Computed values

One impact of a neutral 75 eV Ar atom on Br-terminated Si(100)-(2×1) (one Br per dimer atom) (polar angle 0°, aim 0.1 Å from highest Si, trajectory clearing Br at 2.1 Å above the top by 0.77 Å and Si at the top by 0.10 Å, T_slab = 0 K, at F_max on the projectile) was studied in r2SCAN+rVV10 on r2SCAN geometries (remark: not checked against measurements; one trajectory, not a mean), where its potential energy change ΔE_pot from the resting slab and far-off projectile equals 34.97 eV. One impact of a neutral 50 eV Ar atom on fluorinated monoclinic HfO2 (-111) with 18.3 fluorine atoms per square nanometre, after 4.6 replacements per square nanometre of an O atom by 2 fluorine atoms (normal incidence, impact line 0.85 Å from a F atom 2.1 Å below the top and 1.61 Å from a Hf atom 2.9 Å below the top, slab at 0 K, at peak force on the projectile) was studied in RPBE on r2SCAN geometries (remark: not checked against measurements; one trajectory, not a mean), where its potential energy change ΔE_pot from the resting slab and far-off projectile equals 13.10 eV. Within DFT-r2SCAN, one impact of a neutral 75 eV Ar atom on Mo(110) without adsorbates (normal incidence, impact line 0.87 Å from a top Mo atom and 0.84 Å from another Mo atom 2.1 Å below the top, slab at 0 K, at peak force on the projectile) (remark: not checked against measurements; one trajectory, not a mean) is found to have a potential energy change ΔE_pot from the resting slab and far-off projectile of 33.66 eV. Within DFT-r2SCAN, one impact of a neutral 35 eV Ar atom on restructured amorphous Si3N4 with fluorine and NH (polar angle 0°, aim 0.1 Å from highest Si, trajectory clearing F at 0.6 Å above the top by 0.69 Å and Si at 0.8 Å below the top by 0.10 Å, T_slab = 0 K, at F_max on the projectile) (remark: not checked against measurements; one trajectory, not a mean; a learned potential made the glass) is found to have a potential energy change ΔE_pot from the resting slab and far-off projectile of 10.57 eV.